DFT results

When a vacancy on the oxygen sublattice in Ba3O9W2 [R-3c, No. 167] (Wyckoff 18e, x = 0.85, y = 0, z = 0.25) is calculated with r²SCAN with HSE06 band edges (remark: further charges may be stable), the transition level ε(2+/+) measured from the VBM is 2.86 eV, the transition level ε(2+/+) measured down from the CBM is 2.15 eV, the transition level ε(+/0) measured from the VBM is 2.97 eV and the transition level ε(+/0) measured down from the CBM is 2.04 eV.
We ran r²SCAN with HSE06 band edges on a substitutional nitrogen impurity at the oxygen site in B2O5Pb2 [P1, No. 1] (site at 0.3 0.27 0.84, multiplicity 1, Wyckoff letter a) and found that its transition level ε(2+/+) measured from the VBM is 0.49 eV, its transition level ε(2+/+) measured down from the CBM is 3.27 eV, its transition level ε(+/0) measured from the VBM is 1.16 eV, its transition level ε(+/0) measured down from the CBM is 2.60 eV, its transition level ε(0/−) measured from the VBM is 1.69 eV and its transition level ε(0/−) measured down from the CBM is 2.08 eV.
When interstitial silicon in Ba2Se4Si [P21/m, No. 11] is calculated with DD-RSH-CAM, the transition level ε(−/2−) measured from the VBM is 3.05 eV and the transition level ε(−/2−) measured down from the CBM is 0.77 eV.
We ran HSE06 on N on S's site in BaGeSiS4 [P21/m] (site 4f at 0.29 0.5 0.59) and found that its transition level ε(+/−) measured from the VBM is 1.17 eV and its transition level ε(+/−) measured down from the CBM is 2.23 eV.